AuGaSe2 (gold gallium selenide) (space group P4_2/m, No. 84), neutral Se vacancy defect (VSe), relative to the pure elements, supercell of 32 atoms
functional: r2SCAN meta-GGA
formation enthalpy: 1.7 eV